We ran r²SCAN on Y2Pt3Be2 in Pbam and found that its magnetic moment is 0.00 μB/atom.